First-principles data

ordered Cd0.4Zn0.6Se in I-4m2
functional: r2SCAN
E_f: -0.80 eV per atom

K3RuNb2O6(BO3)2 in Ima2
functional: r2SCAN
E_f: -2.39 eV per atom

PbSnPo2 in R-3m
functional: r2SCAN+rVV10
E_f: -0.23 eV per atom

Rb2TlGaS4 in I-42m
functional: r2SCAN
E_f: -0.98 eV per atom

InNbF8 in P1
functional: r2SCAN+rVV10
E_f: -3.12 eV per atom

Cu3Cd2Mn3Tc8O24 in Pm-3
functional: r2SCAN+U
E_f: -1.59 eV per atom

SrCuScF6 in P-1
functional: r2SCAN
E_f: -3.56 eV per atom

BaTiO in I4/mmm
functional: r2SCAN
E_f: -1.74 eV per atom

Sr2RhO5 in Pna21
functional: r2SCAN
E_f: -1.94 eV per atom

AgFe4F14 in P21/m
functional: r2SCAN+U
E_f: -2.40 eV per atom

LiTiVO4 in Cmcm
functional: r2SCAN
E_f: -2.81 eV per atom

TiNb4Te2Se6 in P63/mmc
functional: r2SCAN
E_f: -1.00 eV per atom

Ti2SiN4 in Pmma
functional: r2SCAN+rVV10
E_f: -1.55 eV per atom

CrGa4Ge in I4/m
functional: r2SCAN
E_f: 0.08 eV per atom

dysprosium orthovanadate in Pbcn
functional: r2SCAN
E_f: -3.27 eV per atom

RbNaHfTeO6 in F-43m
functional: r2SCAN+rVV10
E_f: -2.27 eV per atom

TaMn2AlC2 in P63/mmc
functional: r2SCAN
E_f: -0.29 eV per atom

MgAlH5 in P21/c
functional: r2SCANh
E_f: -0.14 eV per atom

CaB2H8 in C222
functional: r2SCAN
E_f: -0.16 eV per atom

FeMoO4 in P2/c
functional: r2SCAN+U
E_f: -1.85 eV per atom
expt.: FeMoO4 (phase not stated): formation enthalpy = -257 kcal/mol (298 K)

Mn2CoSi3 in P63/mcm
functional: r2SCAN
E_f: -0.24 eV per atom

RbHgF2 in P-1
functional: HSEsol
E_f: -1.95 eV per atom

magnesium thioindate in P2/m
functional: r2SCAN+rVV10
E_f: -0.98 eV per atom

Cu2In in Fd-3m
functional: r2SCAN
E_f: -0.04 eV per atom
expt.: Cu2In (η, P63/mmc): formation enthalpy = -24 kJ/mol